crystal & symmetry & case & theory & result \\
\hline
Mo$_{5}$Nb(010) & C2/m, No. 12 & 4.5 Å slab & DFT (PBEsol) & surface formation energy 2.99 J m-2 \\
PdRh$_{2}$La$_{2}$(101) & P4/mbm, No. 127 & 3.4 Å slab & HSE06 hybrid DFT & calculated E$_{g}$ 0.00 eV \\